Relaxed structures from a DFT study of the etch step CF3I(g) → CF3 (on 1 O) + I (on 3 In) (CF3I breaking its C-I bond) on bare bixbyite In2O3(111)

They can include metastable forms, forms that only their symmetry keeps from distorting, and reference structures, such as a clean host or a free molecule. Many lattices were held, and may come from another functional. Learned potentials proposed many of the starting structures, and made any amorphous part.

A slab (1 C, 3 F, 1 I, 48 In and 72 O atoms), relaxed in r2SCAN+rVV10 with the first 40 atoms held:
125
Lattice="14.3236 0 0 -7.1618 12.4046 0 0 0 25" pbc="T T F"
O -0.072 6.263 6
O 1.769 9.211 6
O -1.705 9.331 6
O 3.417 6.011 6.369
O -3.668 6.436 6.37
O 0.243 12.359 6.369
O 10.505 0.03 6.508
O 8.788 2.981 6.468
O 1.933 3.287 6.508
O 5.347 3.3 6.468
O 7.343 6.12 6.468
O 9.039 9.083 6.508
In -0.003 8.268 6.784
In 6.966 1.944 6.857
In 9.152 5.06 6.857
In 5.36 5.396 6.857
In -1.804 5.543 6.966
In 3.259 8.071 6.965
In -1.463 11.191 6.966
In 10.611 2.016 7.104
In 3.6 2.203 7.105
In 1.517 5.307 7.093
In 7.267 8.181 7.105
In -3.327 8.433 7.094
In 1.802 11.065 7.093
In 0.326 2.225 7.333
In -5.4 11.005 7.333
In 5.066 11.575 7.333
O 1.904 0.682 7.372
O 12.775 1.308 7.37
O 6.798 10.41 7.373
O 5.116 0.781 7.595
O 11.085 4.04 7.595
O 5.277 7.579 7.595
O -0.346 4.232 7.854
O 3.665 9.989 7.854
O -3.326 10.585 7.854
O 1.596 7.308 8.069
O -1.633 7.364 8.07
O 0.03 10.133 8.069
O 7.219 2.199 8.966
O 5.453 5.048 8.967
O 8.807 5.156 8.967
O 10.52 1.814 9.241
O 3.468 2.385 9.243
O 7.492 8.201 9.241
O 1.927 4.866 9.379
O -3.915 8.299 9.379
O 1.978 11.642 9.372
O 0.304 1.985 9.48
O -5.596 11.141 9.478
O 5.286 11.678 9.476
In 5.348 1.291 9.763
In 10.528 3.989 9.765
In 5.602 7.12 9.763
In 6.856 10.216 9.849
In 2.042 0.827 9.854
In 12.579 1.352 9.861
In -0.006 4.132 9.987
In 7.16 4.134 9.991
In -3.581 10.339 9.986
In 3.58 10.333 9.983
In 1.737 6.914 10.127
In -2.048 7.441 10.125
In 0.307 10.452 10.125
In 8.72 1.143 10.204
In 3.787 4.279 10.211
In 8.971 6.98 10.211
O -0.312 6.282 10.502
O 1.872 8.994 10.512
O -1.568 9.53 10.499
O -1.939 3.4 10.604
O 5.184 9.022 10.592
O -3.251 12.379 10.602
O 6.825 0.062 10.725
O 10.851 5.884 10.734
O 3.798 6.452 10.731
O 5.512 3.113 11.011
O 8.868 3.224 11.009
O 7.099 6.071 11.012
O 1.623 0.9 11.91
O 12.71 0.951 11.919
O 7.129 10.54 11.906
O 0.338 4.03 12.118
O -3.842 10.093 12.117
O 3.508 10.681 12.097
O 9.04 0.696 12.355
O 3.231 4.222 12.378
O 9.203 7.489 12.376
In -0.327 6.042 12.645
O 1.546 6.964 12.623
O -1.909 7.585 12.615
In -1.767 9.668 12.641
O 0.353 10.27 12.608
In 2.099 9.108 12.664
In 7.046 0.097 12.858
In -1.531 2.955 12.891
In 10.722 6.066 12.871
In 3.707 6.249 12.869
In 5.36 9.6 12.87
In -3.842 12.24 12.889
In 11.039 0.18 13.035
In 1.793 2.724 13.021
In 8.624 9.481 13.02
In 8.962 2.872 13.117
In 5.164 3.206 13.119
In 7.352 6.324 13.12
In 7.152 12.401 13.205
O 6.976 2.151 13.516
O -1.937 4.977 13.481
O 8.974 4.97 13.518
O 5.532 5.283 13.518
O 3.833 8.229 13.473
O -1.882 11.592 13.484
O 3.659 1.833 13.629
O 10.895 2.246 13.642
O 6.92 8.314 13.633
O 0.061 2.004 13.997
O -5.463 11.34 13.997
O 5.382 11.446 14
I 1.967 10.825 15.514
F 4.543 9.741 16.379
C 3.755 10.702 16.805
F 4.38 11.858 16.805
F 3.342 10.423 18.038

A slab (1 C, 3 F, 1 I, 48 In and 72 O atoms), relaxed in r2SCAN+rVV10 with the first 40 atoms held:
125
Lattice="14.3236 0 0 -7.1618 12.4046 0 0 0 25" pbc="T T F"
O -0.072 6.263 6
O 1.769 9.211 6
O -1.705 9.331 6
O 3.417 6.011 6.369
O -3.668 6.436 6.37
O 0.243 12.359 6.369
O 10.505 0.03 6.508
O 8.788 2.981 6.468
O 1.933 3.287 6.508
O 5.347 3.3 6.468
O 7.343 6.12 6.468
O 9.039 9.083 6.508
In -0.003 8.268 6.784
In 6.966 1.944 6.857
In 9.152 5.06 6.857
In 5.36 5.396 6.857
In -1.804 5.543 6.966
In 3.259 8.071 6.965
In -1.463 11.191 6.966
In 10.611 2.016 7.104
In 3.6 2.203 7.105
In 1.517 5.307 7.093
In 7.267 8.181 7.105
In -3.327 8.433 7.094
In 1.802 11.065 7.093
In 0.326 2.225 7.333
In -5.4 11.005 7.333
In 5.066 11.575 7.333
O 1.904 0.682 7.372
O 12.775 1.308 7.37
O 6.798 10.41 7.373
O 5.116 0.781 7.595
O 11.085 4.04 7.595
O 5.277 7.579 7.595
O -0.346 4.232 7.854
O 3.665 9.989 7.854
O -3.326 10.585 7.854
O 1.596 7.308 8.069
O -1.633 7.364 8.07
O 0.03 10.133 8.069
O 7.213 2.214 8.956
O 5.451 5.047 8.959
O 8.805 5.167 8.957
O 10.527 1.814 9.243
O 3.476 2.389 9.235
O 7.487 8.208 9.242
O 1.924 4.871 9.388
O -3.928 8.285 9.356
O 1.981 11.64 9.367
O 0.281 1.969 9.489
O -5.608 11.142 9.484
O 5.286 11.677 9.483
In 5.601 7.104 9.746
In 2.055 0.836 9.807
In 5.36 1.282 9.78
In 10.532 3.985 9.766
In 6.853 10.218 9.823
In 12.561 1.331 9.917
In -0.006 4.128 9.995
In 7.159 4.143 9.985
In -3.583 10.327 9.969
In 3.573 10.35 9.994
In 1.744 6.935 10.136
In -2.051 7.433 10.119
In 0.301 10.453 10.14
In 8.695 1.155 10.169
In 3.787 4.281 10.208
In 8.973 6.974 10.202
O -0.306 6.279 10.502
O 1.94 9.006 10.542
O -1.597 9.514 10.455
O -1.939 3.361 10.649
O 5.186 9.014 10.563
O -3.26 12.372 10.579
O 10.86 5.874 10.731
O 3.805 6.451 10.733
O 6.821 0.071 10.75
O 5.505 3.126 11.002
O 8.866 3.27 10.992
O 7.096 6.081 11.006
O 1.662 0.955 11.861
O 7.058 10.563 11.924
O 12.656 0.855 12.016
O 0.334 4.032 12.128
O -3.854 10.086 12.087
O 9.05 0.758 12.232
O 3.641 10.699 12.167
O 3.233 4.227 12.376
O 9.198 7.494 12.365
O 0.324 10.229 12.416
In -0.325 6.051 12.65
O 1.539 6.986 12.637
O -1.92 7.58 12.602
In -1.776 9.662 12.604
In 2.087 9.165 12.735
In 5.364 9.459 12.752
In -3.787 12.258 12.848
In -1.544 2.955 12.92
In 10.726 6.072 12.871
In 3.679 6.242 12.87
In 7.14 0.04 12.954
In 1.812 2.753 13.023
In 8.631 9.491 12.998
In 0.088 0.051 13.07
In 10.895 0.205 13.119
In 8.943 2.892 13.094
In 5.188 3.203 13.115
In 7.357 6.311 13.114
O -1.869 11.572 13.449
O 6.987 2.155 13.494
O -1.934 4.982 13.485
O 8.981 4.984 13.519
O 5.528 5.294 13.503
O 3.822 8.221 13.469
O 3.668 1.841 13.617
O 6.93 8.319 13.61
O 10.879 2.273 13.653
O -5.445 11.373 13.917
O 0.071 1.989 13.973
O 5.496 11.412 14.216
I 1.814 11.447 15.167
C 5.568 11.272 15.542
F 4.917 10.165 15.956
F 6.838 11.164 15.971
F 5.023 12.326 16.183

A slab (1 C, 3 F, 1 I, 48 In and 72 O atoms), relaxed in r2SCAN+rVV10 with the first 40 atoms held:
125
Lattice="14.3236 0 0 -7.1618 12.4046 0 0 0 25" pbc="T T F"
O -0.072 6.263 6
O 1.769 9.211 6
O -1.705 9.331 6
O 3.417 6.011 6.369
O -3.668 6.436 6.37
O 0.243 12.359 6.369
O 10.505 0.03 6.508
O 8.788 2.981 6.468
O 1.933 3.287 6.508
O 5.347 3.3 6.468
O 7.343 6.12 6.468
O 9.039 9.083 6.508
In -0.003 8.268 6.784
In 6.966 1.944 6.857
In 9.152 5.06 6.857
In 5.36 5.396 6.857
In -1.804 5.543 6.966
In 3.259 8.071 6.965
In -1.463 11.191 6.966
In 10.611 2.016 7.104
In 3.6 2.203 7.105
In 1.517 5.307 7.093
In 7.267 8.181 7.105
In -3.327 8.433 7.094
In 1.802 11.065 7.093
In 0.326 2.225 7.333
In -5.4 11.005 7.333
In 5.066 11.575 7.333
O 1.904 0.682 7.372
O 12.775 1.308 7.37
O 6.798 10.41 7.373
O 5.116 0.781 7.595
O 11.085 4.04 7.595
O 5.277 7.579 7.595
O -0.346 4.232 7.854
O 3.665 9.989 7.854
O -3.326 10.585 7.854
O 1.596 7.308 8.069
O -1.633 7.364 8.07
O 0.03 10.133 8.069
O 7.217 2.201 8.965
O 5.453 5.048 8.965
O 8.807 5.157 8.965
O 10.52 1.813 9.244
O 3.468 2.385 9.242
O 7.493 8.203 9.241
O 1.927 4.867 9.38
O -3.916 8.297 9.377
O 1.976 11.645 9.37
O 0.305 1.986 9.48
O -5.598 11.142 9.479
O 5.286 11.678 9.476
In 5.348 1.289 9.767
In 10.527 3.988 9.766
In 5.604 7.118 9.761
In 6.857 10.219 9.846
In 2.043 0.828 9.853
In 12.581 1.353 9.857
In -0.005 4.135 9.987
In 7.159 4.135 9.989
In -3.581 10.338 9.985
In 3.577 10.331 9.975
In 1.737 6.917 10.127
In -2.048 7.442 10.126
In 0.305 10.458 10.13
In 8.712 1.144 10.204
In 3.787 4.279 10.21
In 8.972 6.979 10.211
O -0.311 6.282 10.503
O 1.877 8.996 10.51
O -1.57 9.53 10.498
O -1.936 3.396 10.605
O 5.187 9.022 10.587
O -3.254 12.378 10.598
O 6.823 0.066 10.736
O 10.852 5.881 10.735
O 3.799 6.454 10.729
O 5.51 3.116 11.01
O 8.865 3.227 11.007
O 7.099 6.071 11.011
O 1.623 0.901 11.91
O 12.729 0.942 11.919
O 7.12 10.549 11.91
O 0.339 4.032 12.119
O -3.847 10.09 12.113
O 3.522 10.689 12.086
O 9.034 0.7 12.352
O 3.23 4.224 12.377
O 9.201 7.488 12.376
In -0.326 6.048 12.648
O 1.545 6.971 12.622
O -1.911 7.587 12.612
In -1.765 9.668 12.642
O 0.361 10.276 12.591
In 2.096 9.122 12.663
In 5.362 9.589 12.845
In 7.055 0.085 12.885
In -1.524 2.963 12.886
In 10.722 6.066 12.873
In 3.702 6.25 12.866
In -3.84 12.239 12.883
In 11.033 0.202 12.992
In 1.795 2.725 13.021
In 8.623 9.481 13.018
In 8.954 2.876 13.115
In 5.164 3.205 13.119
In 7.351 6.322 13.119
In 7.16 12.402 13.209
O 6.974 2.152 13.514
O -1.933 4.984 13.483
O 8.972 4.972 13.519
O 5.527 5.287 13.515
O 3.826 8.235 13.462
O -1.89 11.588 13.472
O 3.658 1.833 13.628
O 10.9 2.263 13.607
O 6.916 8.315 13.623
O 0.06 2.003 13.997
O -5.463 11.339 13.996
O 5.371 11.435 14.019
I 3.152 11.081 15.645
F 0.401 12.069 15.601
F 0.462 9.91 15.811
C 1.047 11.048 16.21
F 0.864 11.177 17.516

A slab (1 C, 3 F, 1 I, 48 In and 72 O atoms), relaxed in r2SCAN+rVV10 with the first 40 atoms held:
125
Lattice="14.3236 0 0 -7.1618 12.4046 0 0 0 25" pbc="T T F"
O -0.072 6.263 6
O 1.769 9.211 6
O -1.705 9.331 6
O 3.417 6.011 6.369
O -3.668 6.436 6.37
O 0.243 12.359 6.369
O 10.505 0.03 6.508
O 8.788 2.981 6.468
O 1.933 3.287 6.508
O 5.347 3.3 6.468
O 7.343 6.12 6.468
O 9.039 9.083 6.508
In -0.003 8.268 6.784
In 6.966 1.944 6.857
In 9.152 5.06 6.857
In 5.36 5.396 6.857
In -1.804 5.543 6.966
In 3.259 8.071 6.965
In -1.463 11.191 6.966
In 10.611 2.016 7.104
In 3.6 2.203 7.105
In 1.517 5.307 7.093
In 7.267 8.181 7.105
In -3.327 8.433 7.094
In 1.802 11.065 7.093
In 0.326 2.225 7.333
In -5.4 11.005 7.333
In 5.066 11.575 7.333
O 1.904 0.682 7.372
O 12.775 1.308 7.37
O 6.798 10.41 7.373
O 5.116 0.781 7.595
O 11.085 4.04 7.595
O 5.277 7.579 7.595
O -0.346 4.232 7.854
O 3.665 9.989 7.854
O -3.326 10.585 7.854
O 1.596 7.308 8.069
O -1.633 7.364 8.07
O 0.03 10.133 8.069
O 7.217 2.199 8.965
O 5.453 5.049 8.965
O 8.807 5.157 8.965
O 10.52 1.812 9.244
O 3.469 2.385 9.242
O 7.493 8.203 9.241
O 1.927 4.867 9.379
O -3.915 8.297 9.377
O 1.976 11.646 9.37
O 0.305 1.985 9.479
O -5.598 11.142 9.479
O 5.285 11.678 9.476
In 5.349 1.289 9.768
In 10.528 3.988 9.766
In 5.604 7.118 9.761
In 6.856 10.219 9.846
In 2.043 0.828 9.853
In 12.581 1.352 9.857
In -0.004 4.134 9.987
In 7.159 4.135 9.989
In -3.581 10.338 9.985
In 3.576 10.331 9.976
In 1.737 6.917 10.127
In -2.048 7.442 10.126
In 0.304 10.459 10.129
In 8.712 1.144 10.206
In 3.788 4.279 10.21
In 8.973 6.979 10.21
O -0.311 6.282 10.502
O 1.875 8.997 10.511
O -1.569 9.531 10.499
O -1.936 3.396 10.604
O 5.186 9.022 10.588
O -3.254 12.378 10.598
O 6.823 0.065 10.74
O 10.853 5.882 10.734
O 3.799 6.454 10.729
O 5.51 3.116 11.009
O 8.866 3.227 11.006
O 7.099 6.071 11.01
O 1.623 0.901 11.91
O 12.727 0.941 11.919
O 7.12 10.549 11.91
O 0.339 4.031 12.118
O -3.847 10.09 12.113
O 3.52 10.689 12.087
O 9.033 0.701 12.353
O 3.23 4.224 12.377
O 9.202 7.488 12.376
In -0.325 6.048 12.647
O 1.546 6.971 12.621
O -1.91 7.587 12.611
In -1.765 9.668 12.643
O 0.36 10.275 12.6
In 2.095 9.122 12.664
In 5.361 9.589 12.847
In 7.055 0.085 12.89
In -1.524 2.963 12.886
In 10.723 6.066 12.871
In 3.702 6.251 12.866
In -3.84 12.239 12.884
In 11.031 0.202 12.994
In 1.796 2.725 13.021
In 8.623 9.48 13.017
In 8.954 2.877 13.114
In 5.164 3.206 13.118
In 7.352 6.322 13.118
In 7.159 12.402 13.208
O 6.974 2.154 13.514
O -1.932 4.984 13.482
O 8.973 4.972 13.519
O 5.527 5.288 13.514
O 3.825 8.237 13.465
O -1.891 11.588 13.474
O 3.658 1.833 13.627
O 10.899 2.264 13.607
O 6.916 8.314 13.621
O 0.06 2.003 13.996
O -5.464 11.339 13.995
O 5.371 11.434 14.02
F 0.421 12.126 15.606
I 3.16 11.117 15.664
F 0.46 9.979 15.919
C 1.062 11.127 16.258
F 0.894 11.32 17.559

A slab (1 C, 3 F, 1 I, 48 In and 72 O atoms), relaxed in r2SCAN+rVV10 with the first 40 atoms held:
125
Lattice="14.3236 0 0 -7.1618 12.4046 0 0 0 25" pbc="T T F"
O -0.072 6.263 6
O 1.769 9.211 6
O -1.705 9.331 6
O 3.417 6.011 6.369
O -3.668 6.436 6.37
O 0.243 12.359 6.369
O 10.505 0.03 6.508
O 8.788 2.981 6.468
O 1.933 3.287 6.508
O 5.347 3.3 6.468
O 7.343 6.12 6.468
O 9.039 9.083 6.508
In -0.003 8.268 6.784
In 6.966 1.944 6.857
In 9.152 5.06 6.857
In 5.36 5.396 6.857
In -1.804 5.543 6.966
In 3.259 8.071 6.965
In -1.463 11.191 6.966
In 10.611 2.016 7.104
In 3.6 2.203 7.105
In 1.517 5.307 7.093
In 7.267 8.181 7.105
In -3.327 8.433 7.094
In 1.802 11.065 7.093
In 0.326 2.225 7.333
In -5.4 11.005 7.333
In 5.066 11.575 7.333
O 1.904 0.682 7.372
O 12.775 1.308 7.37
O 6.798 10.41 7.373
O 5.116 0.781 7.595
O 11.085 4.04 7.595
O 5.277 7.579 7.595
O -0.346 4.232 7.854
O 3.665 9.989 7.854
O -3.326 10.585 7.854
O 1.596 7.308 8.069
O -1.633 7.364 8.07
O 0.03 10.133 8.069
O 7.219 2.198 8.967
O 5.453 5.048 8.967
O 8.807 5.157 8.966
O 10.52 1.815 9.241
O 3.469 2.384 9.243
O 7.492 8.202 9.241
O 1.927 4.865 9.379
O -3.914 8.3 9.38
O 1.978 11.643 9.371
O 0.304 1.984 9.48
O -5.597 11.141 9.479
O 5.286 11.678 9.476
In 5.349 1.289 9.765
In 10.528 3.99 9.765
In 5.602 7.121 9.764
In 2.041 0.827 9.854
In 12.578 1.352 9.861
In 6.855 10.217 9.85
In -0.006 4.132 9.988
In 7.16 4.135 9.99
In -3.58 10.339 9.986
In 3.58 10.334 9.983
In 1.736 6.913 10.127
In -2.047 7.442 10.126
In 0.306 10.455 10.123
In 8.72 1.144 10.204
In 3.788 4.278 10.211
In 8.971 6.981 10.211
O -0.312 6.283 10.503
O 1.868 8.995 10.512
O -1.564 9.531 10.503
O -1.939 3.4 10.604
O 5.183 9.023 10.592
O -3.251 12.378 10.6
O 6.826 0.058 10.732
O 10.852 5.885 10.733
O 3.798 6.453 10.732
O 5.512 3.112 11.011
O 8.868 3.227 11.009
O 7.099 6.071 11.012
O 1.623 0.9 11.91
O 12.708 0.951 11.92
O 7.127 10.541 11.908
O 0.338 4.03 12.118
O -3.84 10.093 12.118
O 3.508 10.68 12.099
O 9.044 0.7 12.347
O 3.233 4.222 12.377
O 9.203 7.49 12.375
In -0.327 6.042 12.646
O 1.547 6.961 12.621
O -1.909 7.585 12.618
In -1.765 9.668 12.646
O 0.358 10.264 12.636
In 2.102 9.103 12.661
In 7.054 0.096 12.869
In -1.531 2.954 12.891
In 10.722 6.066 12.87
In 3.709 6.248 12.869
In 5.36 9.602 12.877
In -3.84 12.24 12.888
In 11.038 0.18 13.037
In 1.794 2.725 13.02
In 8.624 9.481 13.02
In 8.964 2.872 13.117
In 5.166 3.205 13.119
In 7.354 6.324 13.12
In 7.152 12.401 13.206
O 6.979 2.152 13.517
O -1.937 4.977 13.481
O 8.975 4.97 13.518
O 5.532 5.283 13.517
O 3.831 8.228 13.476
O -1.881 11.594 13.483
O 3.66 1.833 13.628
O 10.896 2.246 13.646
O 6.921 8.313 13.631
O 0.062 2.004 13.997
O -5.462 11.341 13.996
O 5.381 11.448 14.005
I 1.873 10.967 15.492
F 11.278 0.05 16.632
F 4.445 10.316 16.722
C 3.568 11.283 16.875
F 3.097 11.263 18.117
